Computed values

When HCN in Imm2 is calculated with BSE on r²SCAN, the N K-edge XLD is 15.782 Mb and the Bethe-Salpeter exciton binding energy Eb of the first N 1s absorption peak is 6.1 eV.
We ran BSE on r²SCAN on NH3OF4 in R3 and found that its N K-edge XLD is 26.536 Mb and its Bethe-Salpeter exciton binding energy Eb of the first N 1s absorption peak is 9.1 eV.
We ran BSE on r²SCAN on (H3O)NO3 (oxonium nitrate) in R3 and found that its N K-edge XLD is 21.730 Mb and its Bethe-Salpeter exciton binding energy Eb of the first N 1s absorption peak is 7.1 eV.
We ran BSE on r²SCAN on NO2BF4 in P1 and found that its N K-edge XLD is 23.083 Mb and its Bethe-Salpeter exciton binding energy Eb of the first N 1s absorption peak is 9.4 eV.